DFT results

r2SCAN+D3(BJ) gives a neutral Mo-on-vanadium antisite (Mo_V) (next to 6 S) in trigonal V2Mo2S7Se [P3m1] (36-atom cell) an average outward relaxation of the first-neighbor shell around the defect of 0.031 Å and a max. displacement of host atoms of 0.033 Å.
r2SCAN gives a neutral Al vacancy defect (v_Al) in hexagonal AlZr5C2 [P-6m2] (32-atom cell) an average outward relaxation of the first-neighbor shell around the defect of -0.009 Å and a max. displacement of host atoms of 0.199 Å.
r2SCAN gives a neutral Rh vacancy in Rh2NiGa3 [P4/mmm] (24-atom cell) an average outward relaxation of the first-neighbor shell around the defect of -0.042 Å and a max. displacement of host atoms of 0.099 Å.
r2SCAN predicts that a neutral Al-on-As antisite (Al_As) (next to 1 Al and 3 In) in monoclinic Al2GaIn3As6 [Cm] (36-atom cell) has an average outward relaxation of the first-neighbor shell around the defect of 0.043 Å and a max. displacement of host atoms of 0.166 Å.
r2SCAN predicts that a neutral Hg vacancy (site 3 of 3) in CdHg2Te3 [Pmm2] (24-atom cell) has an average outward relaxation of the first-neighbor shell around the defect of -0.230 Å and a max. displacement of host atoms of 0.325 Å.
r2SCAN predicts that a neutral As vacancy defect (v_As) in hexagonal PbRbAs [P6_3mc] (24-atom cell) (remark: doubtful: the cell, or its vacuum, may be too small for this result) has an average outward relaxation of the first-neighbor shell around the defect of 0.497 Å and a max. displacement of host atoms of 0.536 Å.
r2SCAN gives a neutral Ag-on-In antisite (next to 3 Ag and 6 In) in Au3Ag3In2 [P3m1] (32-atom cell) an average outward relaxation of the first-neighbor shell around the defect of -0.018 Å and a max. displacement of host atoms of 0.443 Å.
r2SCAN predicts that a neutral Al vacancy defect (v_Al) (11-fold site) in orthorhombic Al8Cu3Ag2 [Cmmm] (26-atom cell) has an average outward relaxation of the first-neighbor shell around the defect of -0.248 Å and a max. displacement of host atoms of 2.309 Å.